First-principles data

Calculations on P_Te (next to 3 Cd and 1 Hg) in Cd3Hg2Se2Te3 (space group R3m) (16.7% P) with r2SCAN meta-GGA yield a lattice parameter a of 4.448 angstrom, a unit-cell edge length c of 55.58 angstrom, an average nearest-neighbor distance at the 4-coordinate dopant site of 2.574 angstrom and a lattice volume change on a per-atom basis of -3.425 %.
With LAK, we obtain for Li_i× in ordered Hf0.75Zr0.25O2 (space group I-42m) (24-atom cell, from the pure elements) (remark: doubtful: it includes the strain energy of another functional's geometry) a defect formation enthalpy ΔH_f of 1.96 eV.
Calculations on a sheet of Pb4Te3Se with DFT (PBEsol) yield an electron affinity of 3.58 eV.
Calculations on the (11-20) surface of CoCuSn (space group P63/mmc) (8.5 Å film) with DFT (PBEsol) yield a density of states within about 0.2 eV of the Fermi energy of 1.047 states/eV per atom.
Calculations on a freestanding sheet of BiSb3Se2Te4 with DFT (PBEsol) yield an electron affinity of 4.45 eV.
Calculations on the (0 0 1) face of Ru3Rh intermetallic (space group Cmcm) (4.3 Å film) with DFT-LDA (remark: doubtful: it includes the strain energy of another functional's geometry) yield a surface energy γ of 2.99 J m-2.
Calculations on the (010) surface of Sc2TaNbO8 (space group Cmmm) (6.9 Å film) with r2SCAN+D3(BJ)-ATM yield a surface energy γ of 0.64 J m-2.
Calculations on the tin oxide SnO2 (space group P6_3/mmc) with SCAN (remark: doubtful: it includes the strain energy of another functional's geometry) yield a ΔH_f of -1.34 eV/atom. When SnO2 (tetragonal, P42/mnm) is measured, the formation enthalpy is -580.7 kJ/mol (298 K).
Calculations on Cd2Zn2SeTe3 (space group Pmm2) with r2SCAN+rVV10 (remark: doubtful: it includes the strain energy of another functional's geometry) yield a ΔH_f of -0.55 eV/atom.
Calculations on CsBC7 (space group Amm2) with HSE06@PBE yield a calculated widest DOS gap near the Fermi level E_F of 0.676 eV and a calculated occupied-unoccupied gap of 0.676 eV.
Calculations on Pt_Cu in θ-CuGa2 (under -0.75% of biaxial strain in the (001) plane, 12.5% Pt) with DFT-LDA yield a density of states within about 0.4 eV of the Fermi energy of 0.264 states/eV per atom.
Calculations on the indium gallium sulfide InGaS3 (space group R32) with DFT (PBE) (remark: doubtful) yield a calculated occupied-unoccupied gap of 0.263 eV.
With HSE06@PBE, we obtain for the (1 1 0) face of PbGeSSe (space group Pmn2_1) (7.6 Å film) a calculated band gap of 1.05 eV.
With DFT (PBE), we obtain for the (1 0 0) face of zirconium oxide ZrO2 (space group P4_2/nmc) (7.2 Å film) (remark: doubtful: it includes the strain energy of another functional's geometry) a surface energy γ of 0.89 J m-2. In the lab, ZrO2 (tetragonal, P42/nmc) shows a mean surface energy of 0.9 J/m² (nanostructure, surface enthalpy, nanocrystalline samples, area from XRD crystallite size, oxide melt solution calorimetry).
With MACE-MPA-0 (machine-learned potential), we obtain for the (010) surface of LiTaO3 (space group Cmcm) (11.3 Å film) a surface energy γ of 2.66 J m-2.
Calculations on the (100) surface of LaSiGeTaO8 (space group I-4m2) (6.9 Å film) with DFT (PBEsol) yield an electron affinity of 4.12 eV.